DFT results

GaN, N_i-Mn_Ga complex, charge -1, spin 2, about Cs symmetry, nucleus: Ga with 4 N at 1.92 to 1.96 Å, 3.19 Å from the atom with the most spin, mean of 2 alike by r²SCAN on HSE06 geometries → ⁶⁹Ga quadrupole coupling constant -13.0 MHz, site spin magnetisation (Voronoi-cell integration) 0.008 electrons
β-Ga2O3 (C2/m, #12), Li_Ga defect, charge +1, spin 3/2, on the Ga site with 4 O at a mean 1.84 Å, about Cs symmetry, nucleus: Ga with 6 O at 1.93 to 2.06 Å, 4.39 Å from the atom with the most spin, mean of 2 alike by r²SCAN on HSE06 geometries (remark: the ground state is unsure; the sign means little, as η is near 1) → ⁶⁹Ga quadrupole coupling constant 10.1 MHz